DFT results

non-crystalline InGaZnO4, O atom (bonded to 2 In and 1 Ga; 3.82 Å from the defect) at interstitial H (charge -1; as H on metal; nearest metals In at 1.8 Å, In at 1.8 Å, Ga at 2.7 Å, Ga at 3.1 Å and In at 3.2 Å); LAK on r2SCAN geometries (remark: such values missed their lab check; a learned potential made the glass; usually not the lowest form at this charge); quadrupole coupling C_Q of ¹⁷O: 3.48 MHz